First-principles data

Task: estimate the HSE06+SOC result for AgPtAsS$_2$ in Cmc2$_1$, no. 36.
Answer: thermopower S (undoped, c direction, 300 K) -784 uV/K

Q: What does HSE06+SOC give for WMoSe4 in P-3m1?
A: The thermopower S (undoped, T = 600 K) is 19 uV/K.

Q: What does r²SCAN+SOC give for In$_2$Sn$_3$S$_7$ in P2$_1$/m, no. 11 (remark: The undoped crystal's own electrons and holes change the coefficient by 10 μV/K or more up to 10¹⁸ per cm³ at 600 K and up to 10¹⁹ at 900 K, and the second set's often at heavier doping and lower temperature too. Those values hang on the gap, and on giving electrons and holes the same relaxation time. r2SCAN usually makes a gap too narrow. HSE06 gives these bands a gap of 1.02 eV)?
A: The thermopower S (undoped, best-conducting direction, 300 K) is -187 uV/K, the thermopower S (undoped, best-conducting direction, 900 K) is -14 uV/K, the intrinsic thermopower along the second most conductive direction at 300 K is -228 uV/K, the intrinsic thermopower along the second most conductive direction at 600 K is -47 uV/K and the intrinsic thermopower along the second most conductive direction at 900 K is -26 uV/K.

Q: What does r²SCAN+SOC give for hexagonal gallium(II) sulfide?
A: The thermopower S (undoped, T = 900 K) is -105 uV/K.

Task: estimate the HSE06+SOC result for Sn$_3$As$_2$Te$_2$S$_4$ in R$\bar{3}$m, no. 166.
Answer: thermopower S (undoped, c direction, 300 K) -51 uV/K, thermopower S (undoped, c direction, 600 K) 45 uV/K and thermopower S (undoped, c direction, 900 K) 49 uV/K

Q: What does r²SCAN+SOC give for Sr$_4$Bi$_2$S in Cmce, no. 64 (remark: The undoped crystal's own electrons and holes change the coefficient by 10 μV/K or more up to 10¹⁸ per cm³ at 900 K, and the second set's often at heavier doping and lower temperature too. Those values hang on the gap, and on giving electrons and holes the same relaxation time. r2SCAN usually makes a gap too narrow. HSE06 gives these bands a gap of 0.62 eV)?
A: The thermopower S (undoped, T = 300 K) is -564 uV/K.

Task: estimate the r²SCAN+SOC result for TlSbP$_2$S$_6$ in P2$_1$, no. 4.
Answer: thermopower S (undoped, T = 900 K) 12 uV/K

Q: What does r²SCAN+SOC give for BaAl$_2$Si$_2$ in Cmcm, no. 63 (remark: The undoped crystal's own electrons and holes change the coefficient by 10 μV/K or more up to 10²¹ per cm³ at 300 K, up to 10²¹ at 600 K and up to 10²¹ at 900 K, and the second set's often at heavier doping and lower temperature too. Those values, of which some even have their sign reversed, hang on the overlap, and on giving electrons and holes the same relaxation time. r2SCAN can close a real gap)?
A: The thermopower S (undoped, T = 300 K) is -6 uV/K and the thermopower S (undoped, T = 900 K) is -4 uV/K.

Q: What does HSE06+SOC give for SrGeSe$_2$ in Pmc2$_1$, no. 26?
A: The undoped thermopower at 600 K with ∇T along a is 22 uV/K.

Q: What does r²SCAN+SOC give for WMo2Se6 in P3m1 (remark: The undoped crystal's own electrons and holes change the coefficient by 10 μV/K or more up to 10¹⁸ per cm³ at 900 K, and the second set's often at heavier doping and lower temperature too. Those values hang on the gap, and on giving electrons and holes the same relaxation time. r2SCAN usually makes a gap too narrow. HSE06 gives these bands a gap of 1.30 eV)?
A: The thermopower S (undoped, c direction, 600 K) is -711 uV/K and the thermopower S (undoped, c direction, 900 K) is -419 uV/K.

Task: estimate the r²SCAN+SOC result for Cu$_2$HgSiTe$_2$S$_2$ in C2, no. 5 (remark: The undoped crystal's own electrons and holes change the coefficient by 10 μV/K or more up to 10¹⁸ per cm³ at 600 K and up to 10¹⁹ at 900 K, and the second set's often at heavier doping and lower temperature too. Those values, of which some even have their sign reversed, hang on the gap, and on giving electrons and holes the same relaxation time. r2SCAN usually makes a gap too narrow. HSE06 gives these bands a gap of 0.96 eV).
Answer: thermopower S (undoped, best-conducting direction, 300 K) -56 uV/K

Q: What does r²SCAN+SOC give for Bi3AsS3 in P21/m (remark: The undoped crystal's own electrons and holes change the coefficient by 10 μV/K or more up to 10¹⁹ per cm³ at 300 K, up to 10²⁰ at 600 K and up to 10²⁰ at 900 K, and the second set's often at heavier doping and lower temperature too. Those values hang on the gap, and on giving electrons and holes the same relaxation time. r2SCAN usually makes a gap too narrow. HSE06 gives these bands a gap of 0.05 eV)?
A: The thermopower S (undoped, T = 900 K) is 7 uV/K.

Task: estimate the r²SCAN+SOC result for Rb$_2$LiAlBi$_2$ in Ibam, no. 72 (remark: The undoped crystal's own electrons and holes change the coefficient by 10 μV/K or more up to 10¹⁸ per cm³ at 600 K and up to 10¹⁹ at 900 K, and the second set's often at heavier doping and lower temperature too. Those values hang on the gap, and on giving electrons and holes the same relaxation time. r2SCAN usually makes a gap too narrow. HSE06 gives these bands a gap of 0.55 eV).
Answer: thermopower S (undoped, T = 900 K) -18 uV/K

Q: What does HSE06+SOC give for TaNiB$_2$ in Pnma, no. 62?
A: The thermopower S (undoped, T = 300 K) is 4 uV/K.

Task: estimate the r²SCAN+SOC result for SrSnP in P4/nmm, no. 129 (remark: The undoped crystal's own electrons and holes change the coefficient by 10 μV/K or more up to 10²¹ per cm³ at 300 K, up to 10²¹ at 600 K and up to 10²¹ at 900 K, and the second set's often at heavier doping and lower temperature too. Those values, of which some even have their sign reversed, hang on the overlap, and on giving electrons and holes the same relaxation time. r2SCAN can close a real gap. HSE06 gives these bands no gap).
Answer: undoped thermopower at 600 K with ∇T along a -7 uV/K

Q: What does r²SCAN+SOC give for YAsOSe$_2$ in P4/nmm, no. 129 (remark: The undoped crystal's own electrons and holes change the coefficient by 10 μV/K or more up to 10¹⁸ per cm³ at 300 K, up to 10¹⁹ at 600 K and up to 10²⁰ at 900 K, and the second set's often at heavier doping and lower temperature too. Those values, of which some even have their sign reversed, hang on the gap, and on giving electrons and holes the same relaxation time. r2SCAN usually makes a gap too narrow)?
A: The undoped thermopower at 600 K with ∇T along a is -8 uV/K.